First-principles data

## PtTiNb₂S₈ in P3m1, No. 156, (0001) plane strained biaxially by +1.2%
HSE12s+SOC results
theoretical band gap Eg: 0.00 eV

## RbKNa2MgZn3P4 in Cm
DFT-HSE06 results
theoretical band gap Eg: 1.46 eV

## CsSn₂F₅ in I4/mmm, No. 139, lattice fixed to that of CsPb₂F₅
DFT-PBEsol results
theoretical band gap Eg: 2.86 eV

## TiRh2In in Fm-3m
DFT-PBEsol results
theoretical band gap Eg: 0.00 eV

## In₂GaAs₂Sb in P-3m1, No. 164, +1.12% shear deformation between [0001] and [1-100]
DFT-PBEsol results
theoretical band gap Eg: 0.00 eV

## Na₄Be₄AsP₃ in I4mm, No. 107, under an applied pressure of 3 GPa
HSEsol results
theoretical band gap Eg: 2.12 eV

## rock salt BaTe, (001) plane strained biaxially by -1.5%
DFT-HSE06 results
theoretical band gap Eg: 2.29 eV

## WAlC₂ in P3m1, No. 156
optB88-vdW results
theoretical band gap Eg: 0.00 eV

## SrTiF₆ in R-3, No. 148
B3LYP results
theoretical band gap Eg: 7.26 eV

## α-quartz GeO₂
rSCAN results
theoretical band gap Eg: 4.06 eV
measured: band gap = 6.6 eV (hexagonal, quartz type)

## Au₂CuPS₄ in I-4, No. 82
DD-RSH-CAM results
theoretical band gap Eg: 1.47 eV

## WNi3 in Pm-3n
DFT-HSE06 results
theoretical band gap Eg: 0.00 eV

## Pb₄MgSe₅ in R-3m, No. 166
HSE12 results
theoretical band gap Eg: 0.85 eV

## Ta₃Pt₄Cu in Pmmm, No. 47
SG4 results
theoretical band gap Eg: 0.00 eV

## CaAgRhH6 in F-43m, -1.5% uniaxial strain along [001]
PBEsol+DMFT results
theoretical band gap Eg: 2.08 eV

## CaSn₄S₅ in Immm, No. 71
HISS results
theoretical band gap Eg: 0.49 eV